| Compound | Theory | Remark | Result |
|---|---|---|---|
| one Mn adatom on strained Ag(111) (εxx = εyy = +3%) | GGA-PBEsol | not checked against measurements | hopping diffusion barrier in the easiest direction 0.052 eV |
| one Ag adatom on strained Mo(110) (εxx = εyy = +1.5%) | GGA-PBEsol | not checked against measurements | hopping diffusion barrier in the easiest direction 0.196 eV |
| single Cr_ad on TiN(111) + 1 ML O (adlayer at the next N lattice positions) | RPBE | the same calculation in r2SCAN+rVV10 missed its lab check on barriers; an idealized termination | hopping diffusion barrier in the easiest direction 0.142 eV |
| isolated Sn adatom on single-layer WS2 | rev-vdW-DF2 | the same calculation in r2SCAN+rVV10 missed its lab check on barriers | hopping diffusion barrier in the easiest direction 0.282 eV |
| single antimony atom on the (211) face of tungsten | r2SCAN+rVV10 | this method missed its lab check on barriers; the program warned about an electronic state; the slab's magnetism may be an artefact | hopping diffusion barrier in the easiest direction 0.447 eV; hopping diffusion barrier in the second easiest direction 1.416 eV |
| one Au adatom on strained Cu(111) (εxx = εyy = +3%) | GGA-PBEsol | not checked against measurements | hopping diffusion barrier in the easiest direction 0.075 eV |
| single H atom adsorbed on monolayer 1T-PtS2 | r2SCAN+rVV10 | this method missed its lab check on barriers | hopping diffusion barrier in the easiest direction 0.732 eV |
| one Mn adatom on strained Pt(111) (εxx = εyy = +1.5%) | GGA-PBEsol | not checked against measurements | hopping diffusion barrier in the easiest direction 0.157 eV |
| a single Pt adatom on Ru(0001) under 1.5% of biaxial compression | r2SCAN+rVV10 | not checked against measurements | hopping diffusion barrier in the easiest direction 0.242 eV |
| one Mg atom adsorbed on a monolayer of h-BN | r2SCAN+rVV10 | this method missed its lab check on barriers; a barrier under about 0.01 eV isn't resolved | hopping diffusion barrier in the easiest direction 0.000 eV |
| single platinum atom on the (110) face of vanadium | r2SCAN+rVV10 | this method missed its lab check on barriers; the slab's magnetism may be an artefact | hopping diffusion barrier in the easiest direction 0.484 eV |
| single Ag adatom on Rh(111) with both in-plane lattice constants reduced by 1.5% | RPBE | not checked against measurements | hopping diffusion barrier in the easiest direction 0.063 eV |
| lone Sn adatom on Cl/Si(111) with every first-layer Si atom bearing one Cl | r2SCAN+rVV10 | this method missed its lab check on barriers; a lower route may have been missed; the adatom is metastable, as it's lower once it enters or rearranges the surface; may depend on the cell and k-mesh | hopping diffusion barrier in the easiest direction 0.443 eV |
| Ge_1 on clean RuAl(110) | r2SCAN+rVV10 | this method missed its lab check on barriers; the program warned about an electronic state; the slab's magnetism may be an artefact | hopping diffusion barrier in the easiest direction 1.069 eV |
| a single Cu adatom on Al(111) with Ru in a quarter of its top layer | r2SCAN+rVV10 | not checked against measurements; the adatom is metastable, as it's lower once it enters or rearranges the surface; the adatom is partly embedded, or the surface buckles under it; the added element's arrangement is assumed | hopping diffusion barrier in the easiest direction 0.908 eV |
| a single P adatom on bare ZrN(100) | r2SCAN+rVV10 | this method missed its lab check on barriers; the program warned about an electronic state | hopping diffusion barrier in the easiest direction 1.328 eV |
| a single S adatom on bare CoSi2(111), ending in a Si-Co-Si trilayer | RPBE | the same calculation in r2SCAN+rVV10 missed its lab check on barriers | hopping diffusion barrier in the easiest direction 0.395 eV |
| single In atom adsorbed on monolayer 1T-SnS2 | GGA-PBEsol | the same calculation in r2SCAN+rVV10 missed its lab check on barriers | hopping diffusion barrier in the easiest direction 0.149 eV |
| a single Ag adatom on Ir(111) under 3% of biaxial compression | r2SCAN+rVV10 | not checked against measurements | hopping diffusion barrier in the easiest direction 0.095 eV |
| a single Ag adatom on bare NiAl(110) | RPBE | the same calculation in r2SCAN+rVV10 missed its lab check on barriers | hopping diffusion barrier in the easiest direction 0.234 eV; hopping diffusion barrier in the second easiest direction 0.237 eV |
| single S adatom on clean NiSi(010) (Pnma setting with b as the shortest axis) | RPBE | the same calculation in r2SCAN+rVV10 missed its lab check on barriers; probably depends on the cell's size; the thin slab distorts; the surface is metastable, as it has a lower form | hopping diffusion barrier in the easiest direction 0.514 eV; hopping diffusion barrier in the second easiest direction 1.116 eV |
| single tantalum atom on the (111) face of palladium | RPBE | the same calculation in r2SCAN+rVV10 missed its lab check on barriers; the program warned about an electronic state; the slab's magnetism may be an artefact | hopping diffusion barrier in the easiest direction 0.096 eV |
| P_1 on clean GaN(10-10) | rev-vdW-DF2 | the same calculation in r2SCAN+rVV10 missed its lab check on barriers; the search for paths was incomplete | hopping diffusion barrier in the easiest direction 1.235 eV; hopping diffusion barrier in the second easiest direction 2.080 eV |
| a single Pt adatom on Ta(110) under 1.5% of biaxial compression | RPBE | not checked against measurements | hopping diffusion barrier in the easiest direction 0.598 eV |